Computed values

Within r2SCAN+D3(BJ)-ATM, GaInSSe2 (Cc) (remark: doubtful: it includes the strain energy of another functional's geometry) is found to have a ΔEf of -0.73 eV per atom.
Ag3Pt (C2/m) was studied in RPA@r2SCAN, where its ΔEf equals 0.00 eV per atom.